r²SCAN+SOC predicts that a (110)-oriented Hf2N3Sc2 surface [C2/m] (9.1 Å film) has a work function of 3.6 eV.

r2SCAN predicts that a (001)-oriented lacunar spinel GaS8Ti4 surface (9.8 Å film) has a calculated band gap of 0.0 eV.

PBEsol predicts that Hf4PSi [P4/mcc] has a bulk modulus of 154 GPa.

r2SCAN predicts that a (11-20)-oriented ordered ZnSe0.6Te0.4 surface [R3m] (4.1 Å film) has an electron affinity of 3.0 eV.